Simulation summary

Compound; System; Theory; Remark; Change in the anion's energy on relaxing from the neutral's geometry [eV]
gaseous CoCl2(PMe3); name: dichloro(trimethylphosphine)cobalt; ωB97M-V//ωB97X-D3(BJ); -; -0.23
gaseous VI2; name: vanadium diiodide; ωB97M-V//ωB97X-D3(BJ); -; -0.17
gaseous NiMe2; name: dimethylnickel; ωB97M-V//ωB97X-D3(BJ); a ground state's spin is unsure; -0.38
gaseous RhOBr; name: bromooxorhodium; ωB97M-V//ωB97X-D3(BJ); -; -0.61